First-principles data

Within PET-OMAD-S (machine-learned potential), intermetallic BaCaCu$_{2}$Ag$_{2}$ (space group P$\bar{3}$m1) (remark: without LO-TO splitting) is found to have a maximum zone-center phonon frequency (no LO-TO splitting) of 186 cm-1. Within PET-MAD-S 1.6 (machine-learned potential), Al$_{6}$AsSb$_{5}$ (space group Pmm2) (remark: without LO-TO splitting) is found to have a maximum zone-center phonon frequency (no LO-TO splitting) of 346 cm-1. Within PET-OMat-S (machine-learned potential), Pb$_{6}$SSe$_{5}$ (space group C2/m) (remark: without LO-TO splitting) is found to have a maximum zone-center phonon frequency (no LO-TO splitting) of 159 cm-1. Within PBEsol, ordered ZnS$_{0.5}$Se$_{0.5}$ (space group P$\bar{4}$m2) (remark: without LO-TO splitting) is found to have a maximum zone-center phonon frequency (no LO-TO splitting) of 315 cm-1. Within PBEsol, ZnFeSb (space group P4/nmm) (on the lattice of CuFeSb) (remark: without LO-TO splitting) is found to have a maximum zone-center phonon frequency (no LO-TO splitting) of 267 cm-1. the lutetium tungsten fluoride LuWF$_{6}$ (space group Fm$\bar{3}$m) was studied in r²SCAN (remark: without LO-TO splitting), where its maximum zone-center phonon frequency (no LO-TO splitting) equals 635 cm-1. ZnSiO$_{3}$ (zinc metasilicate) (space group R3c) was studied in HSE06 (remark: without LO-TO splitting), where its maximum zone-center phonon frequency (no LO-TO splitting) equals 852 cm-1. Within HSE06, PbAl$_{2}$O$_{4}$ (lead aluminate) (space group P6$_{3}$22) (remark: without LO-TO splitting) is found to have a maximum zone-center phonon frequency (no LO-TO splitting) of 1007 cm-1. intermetallic CaAuInGa (space group C2/m) (at 1.5 GPa) was studied in PBEsol (remark: without LO-TO splitting), where its maximum zone-center phonon frequency (no LO-TO splitting) equals 210 cm-1. Within PET-MAD-S 1.6 (machine-learned potential), ordered Hg$_{0.5}$Zn$_{0.5}$S (space group Pna2$_{1}$) (remark: without LO-TO splitting) is found to have a maximum zone-center phonon frequency (no LO-TO splitting) of 317 cm-1. Mg2La3In (space group Cmmm) was studied in PET-OMat-S (machine-learned potential) (remark: without LO-TO splitting), where its maximum zone-center phonon frequency (no LO-TO splitting) equals 189 cm-1. SnZrS$_{3}$Se (space group Cm) was studied in rVV10 (remark: without LO-TO splitting), where its maximum zone-center phonon frequency (no LO-TO splitting) equals 309 cm-1.